First-principles data

InGaAsP in P-4m2, -0.75% uniaxial strain along [001] by HSE06 → lowest optical phonon at the zone centre (negative if imaginary) 54.34 cm⁻¹
2H-Ag, +2% (11-20) biaxial strain by HSE06 → lowest optical phonon at the zone centre (negative if imaginary) 58.76 cm⁻¹